Simulation summary

the Ti-Cr compound Ti4Cr in I4/m, #87 (+3% (001) biaxial strain, out-of-plane dimension fixed) was studied in DFT (PBEsol), where its DOS near EF (about ±0.2 eV) equals 1.455 states/eV per atom, its strain-induced change in total energy equals 22.21 meV atom⁻¹ and its average of the two in-plane principal stresses (tension taken as positive) equals 7.148 GPa.
Within TM, titanium gallium nitride (Ti2GaN) in R-3m, #166 is found to have a DOS near EF (about ±0.2 eV) of 0.403 states/eV per atom and an avg. Fermi velocity vF of 3.529 10⁵ m/s.
Within optB88-vdW, ordered TaVGe0.5Si0.5 in P4mm, #99 is found to have a DOS near EF (about ±0.2 eV) of 0.574 states/eV per atom.
the Ca-Co compound Ca4Co in Pm-3m, #221 was studied in DFT (PBEsol), where its DOS near EF (about ±0.2 eV) equals 0.833 states/eV per atom, its GH equals 16.13 GPa, its polycrystalline Young's modulus (Hill) equals 40.37 GPa, its C11 equals 53.65 GPa, its C12 equals 13.72 GPa and its C44 equals 13.99 GPa.
the Sr-Mg-Zn-Ga compound SrMgZnGa2 in I-4m2, #119 (2 GPa) was studied in HSE06 hybrid DFT, where its DOS near EF (about ±0.2 eV) equals 0.375 states/eV per atom.
the Ta-Mo compound Ta3Mo5 in P4mm, #99 was studied in DFT-LDA, where its DOS near EF (about ±0.2 eV) equals 0.546 states/eV per atom.
Zr2TiAu in P4/mmm was studied in r2SCAN+rVV10, where its DOS near EF (about ±0.2 eV) equals 0.844 states/eV per atom and its avg. Fermi velocity vF equals 2.620 10⁵ m/s.
Within r2SCAN meta-GGA, ScBiS in P4/nmm is found to have a DOS near EF (about ±0.2 eV) of 0.100 states/eV per atom.
Within r2SCAN meta-GGA, the Ba-Zn-Ga-Al compound BaZnGa2Al in I-4m2, #119 is found to have a DOS near EF (about ±0.2 eV) of 0.319 states/eV per atom, an orientationally averaged unscreened plasma frequency of 4.628 eV, a basal-plane Drude plasma energy ħω_p of 5.000 eV, an intraband plasma frequency ωp (E ∥ c) of 3.775 eV, an orientationally averaged ρλ figure of merit of 17.41 10⁻¹⁶ Ω m² and a ρλ perpendicular to the c-axis of 15.88 10⁻¹⁶ Ω m².
Within DFT (PBEsol), the Mo-W compound Mo2W5 in R-3m, #166 (constrained to the Ti2W5 lattice) is found to have a DOS near EF (about ±0.2 eV) of 0.490 states/eV per atom.
Within DFT (PBEsol), the W-Ru-Ni compound WRu2Ni in P4/mmm, #123 (ε_[001] = -1%, uniaxial) is found to have a DOS near EF (about ±0.2 eV) of 0.584 states/eV per atom, an avg. Fermi velocity vF of 4.619 10⁵ m/s, a strain-induced change in total energy of 1.014 meV atom⁻¹ and an applied uniaxial stress (σ > 0 for tension) of -2.479 GPa.
ordered Sn0.5Ge2.5C in Cmm2, #35 (8 GPa) was studied in DFT-LDA, where its DOS near EF (about ±0.2 eV) equals 0.203 states/eV per atom.
Within HSE06 hybrid DFT, the V-Ru compound V2Ru in P-3m1, #164 is found to have a DOS near EF (about ±0.2 eV) of 0.306 states/eV per atom, a GH of 120.6 GPa, a polycrystalline Young's modulus (Hill) of 314.9 GPa, a C11 of 420.6 GPa, a C12 of 181.0 GPa and a C13 of 208.2 GPa.
Within HSE06 hybrid DFT, Sr3ZnMg3Si2 in P-62m is found to have a DOS near EF (about ±0.2 eV) of 0.589 states/eV per atom.
the La-Ni-Zn compound LaNiZn4 in P-6m2, #187 was studied in AM05, where its DOS near EF (about ±0.2 eV) equals 0.590 states/eV per atom.
Within BEEF-vdW, the Zr-Ni-Zn-Al compound ZrNiZnAl in P-3m1, #164 (constrained to the ZrNiAuAl lattice) is found to have a DOS near EF (about ±0.2 eV) of 0.608 states/eV per atom.